First-principles data

Formula	Symmetry	Method	Remark	Hole effective mass (harmonic mean over directions) [m_e]
NaCuBrI	P3m1	r2SCAN	doubtful	0.711